First-principles data

- clean TiN(100), surface Ti atom (bonded to 5 N, and to N of the adsorbate; level with the adsorbate-free surface's top heavy atom; one of 3 alike) beside intact adsorbed HfCp(NMe2)3, adsorbed at a surface density of 0.86 × 10¹⁴ per cm²: r²SCAN+rVV10 distance from Ti to its nearest bonded N neighbour 2.10 Å, maximum bond distance r_max(Ti–N) 2.16 Å, surface–adsorbate Ti–N bond length 2.27 Å